Simulation summary

ωB97M-V//ωB97X-D3(BJ) predicts that the gas-phase dissociative ionization e⁻ + Al(iPr)2 → Al(iPr)⁺ + iPr + 2 e⁻ (remark: not checked against measurements) has a thermochemical threshold at 0 K of 8.48 eV.

r2SCAN-D4//ωB97X-D3(BJ) gives the gas-phase ion-pair formation e⁻ + Mo(MeCp)(NO) → Mo(MeCp)⁺ + NO⁻ + e⁻ (remark: not checked against measurements; a ground state's spin is unsure) a thermochemical threshold at 0 K of 9.26 eV.

ωB97M-V//ωB97X-D3(BJ) predicts that H⁺ fragment ion production via e⁻ + CHF2I → CF2I + H⁺ + 2e⁻ in the gas phase has a thermochemical threshold at 0 K of 17.63 eV.

r2SCAN-D4//ωB97X-D3(BJ) predicts that the gas-phase dissociative electron attachment e⁻ + SiEt(OMe)2 → Si(OMe)2 + C2H5⁻ (remark: not checked against measurements) has a thermochemical threshold at 0 K of 2.03 eV.

B2GP-PLYP-D3(BJ)//ωB97X-D3(BJ) predicts that the gas-phase reaction e + IF → I⁺ + F + 2e (remark: not checked against measurements) has a thermochemical threshold at 0 K of 12.86 eV.

B2GP-PLYP-D3(BJ)//ωB97X-D3(BJ) gives the gas-phase dissociative electron attachment e⁻ + Hguan → CH3CHNHC(N(CH3)2)NCH(CH3)2⁻ + CH3 (parent molecule: N,N'-diisopropyl-N'',N''-dimethylguanidine) (remark: not checked against measurements) a thermochemical threshold at 0 K of 3.27 eV.

PBE0-D3(BJ)//ωB97X-D3(BJ) gives the gas-phase dissociative electron attachment e⁻ + CoCp(CO)(N2) → Co(CO)(N2)⁻ + Cp (remark: not checked against measurements; the double hybrid and the other functionals disagree; a ground state's spin is unsure) a thermochemical threshold at 0 K of 2.24 eV.

ωB97M-V//ωB97X-D3(BJ) predicts that the gas-phase ion-pair formation e⁻ + ZnMe(SMe) → ZnMe⁺ + SMe⁻ + e⁻ (remark: not checked against measurements) has a thermochemical threshold at 0 K of 8.84 eV.

CCSD(T)//ωB97X-D3(BJ) predicts that the gas-phase dissociative electron attachment e⁻ + BH2(NEtMe) → BH2⁻ + NEtMe (remark: not checked against measurements; a ground state's spin is unsure) has a thermochemical threshold at 0 K of 5.38 eV.

CCSD(T)//ωB97X-D3(BJ) predicts that the gas-phase ion-pair formation e⁻ + Ga(OEt) → Ga⁺ + OEt⁻ + e⁻ (remark: not checked against measurements) has a thermochemical threshold at 0 K of 8.46 eV.

B2GP-PLYP-D3(BJ)//ωB97X-D3(BJ) predicts that the gas-phase dissociative electron attachment e⁻ + 2-C5F8 → CF3CCCF2 + CF3⁻ (parent molecule: octafluoro-2-pentyne) (remark: not checked against measurements) has a thermochemical threshold at 0 K of 1.90 eV.

PBE0-D3(BJ)//ωB97X-D3(BJ) predicts that the fragmentation of an isolated GeH3(OH) molecule into GeH3⁻ and OH upon electron attachment (remark: not checked against measurements) has a thermochemical threshold at 0 K of 2.51 eV.